Calculated properties

At the PBEsol ΔSCF on r2SCAN geometries level, a Hf atom (bonded to 5 O at 1.97 to 2.30 Å and 1 B at 2.58 Å; bonded to the added B; 2.6 Å into the monoclinic HfO2(001) from the electrode's outer plane) at interstitial B (0.6 Å outside the electrode's outer plane) in a stack of monoclinic HfO2(001) between Ti3AlC(001) electrodes (remark: atoms' shifts narrowly missed their lab check; one small model of the interface; the stack's own moments are left out; without the defect, a final state screened by an electron from the metal, up to 1 eV under the poorly screened one; a final state screened by an electron from the metal, up to 1 eV under the poorly screened one; the frozen core made Hf's shifts 21% too large in test molecules) shows a Hf 4f core-level shift relative to the same atom in the defect-free structure of 0.08 eV, an initial-state part of the defect-induced Hf 4f BE shift (same atom, with vs. without the defect) of -0.07 eV and a final-state contribution to the Hf 4f core-level shift relative to the same atom without the defect of 0.15 eV.
According to HSE06 ΔSCF on HSE06+D3(BJ) geometries, a Hf atom (bonded to 5 O at 2.00 to 2.29 Å and 1 Hf at 3.79 Å; 2.0 Å from the defect's centre; 5.5 Å into the amorphous HfO2 from the interface) at an O vacancy (charge 0; 4.2 Å into the amorphous HfO2 from the interface) in a stack of 1L MoS2 covered by amorphous HfO2 (remark: atoms' shifts narrowly missed their lab check; one small model of the interface; the frozen core made Hf's shifts 21% too large in test molecules) has a Hf 4f core-level shift relative to the same atom in the defect-free structure of -0.53 eV.